Calculated properties

LDA+U predicts that HfTiV2O8 in Pm, No. 6 (remark: doubtful: it includes the strain energy of another functional's geometry) has an energy of mixing from TiVO4 and HfVO4 in the Pmc21 structure of 0.447 meV/atom.